DFT results

1. AgCuB2S4 (I-4): HSE06 enthalpy of formation -0.36 eV/atom